compound & symmetry & case & functional & remark & surface energy [J/m2] \\
\hline
Sc2ZrIn & I4/mmm & (100) surface, 8.8 Å film & HSE06 & doubtful: it includes the strain energy of another functional's geometry & 1.44 \\
ScGeTe & P4/nmm & (100) facet, thickness t = 9.6 Å & HSE06 & doubtful: it includes the strain energy of another functional's geometry & 0.99 \\
In$_{3}$Al$_{2}$PSb$_{4}$ & R3m & (11-20) facet, thickness t = 8.8 Å & PBEsol & - & 0.48 \\
manganese aluminum boride (MnAlB) & C2/m & (010) facet, thickness t = 7.3 Å & LDA & doubtful: it includes the strain energy of another functional's geometry & 2.94 \\
Hf2VC3 & I4/mmm & (110) surface, 9.0 Å film & rev-vdW-DF2 & doubtful: it includes the strain energy of another functional's geometry & 1.67 \\
intermetallic CoNi$_{2}$ & C2/c & (110) facet, thickness t = 10.6 Å & HSE06 & doubtful: it includes the strain energy of another functional's geometry & 1.98 \\
intermetallic Cu$_{3}$Al & P3m1 & (11-20) facet, thickness t = 5.3 Å & HISS & doubtful: it includes the strain energy of another functional's geometry & 1.43 \\
intermetallic W$_{2}$IrRh & P4/mmm & (110) facet, thickness t = 3.9 Å & r2SCAN & - & 3.25 \\